Simulation summary

CNNbZr (Pmmm), m/n superlattice, m = 3, n = 3
functional: GGA-PBE
DOS near EF (about ±0.4 eV): 0.382 states/eV per atom